HSE gives orthorhombic Sc$_4$CSeS$_2$ (space group Imma) (Imma configuration, 62% heteroatomic pairs) a density of electronic states g(E) within roughly 0.4 eV on either side of the Fermi level of 0.264 states/eV per atom. HSE gives triclinic Sn$_4$SbAs$_2$ (space group P1) a density of electronic states g(E) within roughly 0.4 eV on either side of the Fermi level of 0.299 states/eV per atom.